DFT results

According to LAK on r2SCAN geometries, a Zn atom (bonded to 4 O at 1.90 to 2.16 Å) in amorphous gallium zinc oxide with an atomic Ga:Zn ratio of 2:1 (sample 7, generated by quenching, no defect introduced) (remark: such values missed their lab check; a learned potential made the glass) has a ⁶⁷Zn NQCC (C_Q) of 28.5 MHz.
At the r2SCAN level, a Zn atom (bonded to 4 O; to 5 O without the defect; 2.31 Å from the defect) at an O vacancy (charge 0; the missing O was bonded to 2 In and 2 Zn; nearest metals Zn at 1.7 Å, In at 1.9 Å, In at 2.3 Å, Zn at 2.3 Å and Zn at 2.9 Å) in amorphous indium zinc oxide with an atomic In:Zn ratio of 1:5 (remark: such values missed their lab check; a learned potential made the glass; it may ionize in a larger cell) shows a ⁶⁷Zn NQCC (C_Q) of 13.8 MHz and an electric-field-gradient (EFG) asymmetry η of 0.30.
At the LAK on r2SCAN geometries level, a Zn atom (bonded to 4 O; 3.59 Å from the defect) at an O vacancy holding one H (charge -1; as H on metal; the missing O was bonded to 3 Ga; nearest metals Ga at 1.5 Å, Ga at 1.9 Å, Ga at 2.0 Å, Zn at 2.5 Å and Zn at 3.4 Å) in amorphous gallium zinc oxide with an atomic Ga:Zn ratio of 1:2 (remark: such values missed their lab check; a learned potential made the glass; it may ionize in a larger cell; metals trap two of the electrons, and in HSE06 such forms are almost never as stable as charge +1; the sign means little, as η is near 1) shows a ⁶⁷Zn NQCC (C_Q) of 24.7 MHz.
At the r2SCAN level, a Zn atom (bonded to 4 O; to 5 O without the defect; 3.80 Å from the defect) at an O vacancy with one H 2.6 Å away (charge -1; as H on metal; the missing O was bonded to 1 In and 2 Ga; the metals nearest to the vacant site are Ga at 1.4 Å, In at 1.9 Å, Ga at 2.1 Å, Zn at 3.1 Å and Ga at 3.4 Å) in amorphous In-Ga-Zn oxide (In:Ga:Zn = 1:4:1) (remark: such values missed their lab check; a learned potential made the glass; metals trap two of the electrons, and in HSE06 such forms are almost never as stable as charge +1) shows a ⁶⁷Zn NQCC (C_Q) of -17.7 MHz and an electric-field-gradient (EFG) asymmetry η of 0.54.
At the LAK on r2SCAN geometries level, a Zn atom (bonded to 4 O; 3.62 Å from the defect) (the higher in coupling of 2 such) at interstitial H (charge -1; as H on metal; nearest metals Zn at 1.7 Å, Zn at 1.7 Å, Zn at 2.6 Å, Zn at 2.7 Å and Zn at 2.9 Å) in amorphous indium zinc oxide with an atomic In:Zn ratio of 1:2 (remark: such values missed their lab check; a learned potential made the glass; usually not the lowest form at this charge; includes a lasting rearrangement of the glass) shows a ⁶⁷Zn NQCC (C_Q) of 11.3 MHz.
At the LAK on r2SCAN geometries level, a Zn atom (bonded to 4 O; 3.95 Å from the defect) at an O vacancy holding two H (charge +2; as one H on metal and a hydroxyl; the missing O was bonded to 1 Ga and 3 Zn; nearest metals Ga at 1.7 Å, Zn at 2.1 Å, Zn at 2.1 Å, Zn at 2.3 Å and Zn at 3.4 Å) in amorphous gallium zinc oxide with an atomic Ga:Zn ratio of 1:5 (remark: such values missed their lab check; a learned potential made the glass) shows a ⁶⁷Zn NQCC (C_Q) of -21.0 MHz.
According to HSE06 on r2SCAN geometries, a Zn atom (bonded to 4 O; 3.57 Å from the defect) at an O vacancy (charge 0; the missing O was bonded to 2 In and 2 Zn; nearest metals Zn at 1.4 Å, In at 1.8 Å, Zn at 1.9 Å, In at 2.5 Å and In at 3.5 Å) in amorphous In-Ga-Zn oxide (In:Ga:Zn = 2:1:3) (remark: such values missed their lab check; a learned potential made the glass) has a ⁶⁷Zn NQCC (C_Q) of -19.4 MHz.
According to r2SCAN, a Zn atom (bonded to 4 O; to 5 O without the defect; 3.89 Å from the defect) at interstitial H (charge -1; as a hydroxyl; nearest metals In at 2.6 Å, In at 2.6 Å, In at 2.6 Å, Ga at 2.7 Å and Zn at 2.9 Å) in amorphous phase of In-Ga-Zn-O with 5:1:6 cation stoichiometry (remark: such values missed their lab check; a learned potential made the glass; it may ionize in a larger cell; metals trap two of the electrons, and in HSE06 such forms are almost never as stable as charge +1; includes a lasting rearrangement of the glass; the sign means little, as η is near 1) has a ⁶⁷Zn NQCC (C_Q) of -15.4 MHz and an electric-field-gradient (EFG) asymmetry η of 0.90.
According to r2SCAN, a Zn atom (neighbours O at 1.92, 1.96 and 1.97 Å; H at 1.73 Å; nearest metal Zn at 2.86 Å; 1.73 Å from the defect) at interstitial H (charge -1; as H on metal; nearest metals Zn at 1.7 Å, In at 1.9 Å, Zn at 2.9 Å, Zn at 3.3 Å and Zn at 3.4 Å) in amorphous indium zinc oxide with an atomic In:Zn ratio of 1:1 (remark: such values missed their lab check; a learned potential made the glass; usually not the lowest form at this charge; includes a lasting rearrangement of the glass) has a ⁶⁷Zn NQCC (C_Q) of 14.1 MHz and an electric-field-gradient (EFG) asymmetry η of 0.82.
At the r2SCAN level, a Zn atom (bonded to 6 O; 3.73 Å from the defect) at an O vacancy holding one H (charge -1; as H on metal; the missing O was bonded to 2 Ga and 2 Zn; nearest metals Ga at 1.1 Å, Ga at 1.7 Å, Zn at 2.3 Å, Zn at 2.4 Å and Zn at 3.5 Å) in amorphous gallium zinc oxide with an atomic Ga:Zn ratio of 1:1 (remark: such values missed their lab check; a learned potential made the glass; metals trap two of the electrons) shows a ⁶⁷Zn NQCC (C_Q) of 18.5 MHz and an electric-field-gradient (EFG) asymmetry η of 0.16.
According to r2SCAN, a Zn atom (bonded to 4 O; 2.27 Å from the defect) at an O vacancy (charge +2; the missing O was bonded to 2 In, 1 Ga and 1 Zn; nearest metals Zn at 2.3 Å, Ga at 2.3 Å, In at 2.4 Å, In at 2.4 Å and Zn at 3.7 Å) in amorphous InGaZnO4 generated with a cooling rate of 3 K/ps (remark: such values missed their lab check; a learned potential made the glass) has a ⁶⁷Zn NQCC (C_Q) of -28.5 MHz and an electric-field-gradient (EFG) asymmetry η of 0.62.
According to LAK on r2SCAN geometries, a Zn atom (bonded to 4 O at 1.90 to 2.03 Å) (the lower in coupling of 2 such) in amorphous indium zinc oxide with an atomic In:Zn ratio of 1:3 (sample 7, generated by quenching, no defect introduced) (remark: such values missed their lab check; a learned potential made the glass; the sign means little, as η is near 1) has a ⁶⁷Zn NQCC (C_Q) of -15.2 MHz.
At the HSE06 on r2SCAN geometries level, a Zn atom (bonded to 4 O; 2.37 Å from the defect) at interstitial H (charge -1; as a hydroxyl; nearest metals Zn at 2.4 Å, Zn at 2.4 Å, Ga at 2.6 Å, In at 2.7 Å and Ga at 3.0 Å) in amorphous In-Ga-Zn oxide (In:Ga:Zn = 1:3:6) (remark: such values missed their lab check; a learned potential made the glass; metals trap two of the electrons, and in HSE06 such forms are almost never as stable as charge +1; includes a lasting rearrangement of the glass) shows a ⁶⁷Zn NQCC (C_Q) of 38.3 MHz.